formula, symmetry, system, theory, remark, result
tetragonal Cu2GeMgSe4, I-4, -, N12-SX, -, computed smallest direct gap 1.412 eV; median energy of the optical transitions 5.083 eV
Ti2CuAl, Pmmm, -, DFT-LDA, -, density of states within about 0.2 eV of the Fermi level 0.902 states/eV per atom
cubic O6Pb3W, Fm-3m, at 6 GPa, DFT (PBEsol), -, volume 14.9 Å³/atom
tetragonal CoIrMn6, P4/mmm, -, MACE-MPA-0 (machine-learned potential), -, bulk modulus 120 GPa
cubic C3Ge5, P-43m, -, PET-OMat-S (machine-learned potential), -, lowest optical phonon at the zone centre (negative if imaginary) 135.8 cm⁻¹
rhombohedral ordered Cd0.5Hg0.5Se, R3m, -, r2SCAN meta-GGA, -, elastic constant C44 12.40 GPa; Poisson's ratio (Hill average) 0.372; longitudinal speed of sound in a polycrystal 3.244 km/s; transverse speed of sound in a polycrystal 1.464 km/s; elastic Debye temperature 159.4 K
Sc2AuAl, P4/mmm, -, HISS+SOC, -, computed band gap 0.00 eV
tetragonal CrIr2Zn, P4/mmm, -, DFT (PBEsol), without LO-TO splitting, top optical phonon 298 cm-1
HgPd2Ag, Fm-3m, -, rSCAN, -, volume 16.9 Å³/atom
NiZnAs, P4/nmm, -, DFT-LDA, -, density of states within about 0.2 eV of the Fermi level 0.436 states/eV per atom
orthorhombic IrO8Ti2W, Cmm2, uniaxial strain ε = +0.75% along [001], DFT (PBEsol), -, "density of states within about 0.4 eV of the Fermi level 0.216 states/eV per atom; energy relative to the unstrained cell 0.440 meV/atom; uniaxial stress, positive in tension 1.817 GPa"
orthorhombic AlGa5P4Sb2, Pmm2, -, DFT (PBEsol), doubtful: the gap is so narrow that the bands may be inverted, mean electron mass 0.11 m_e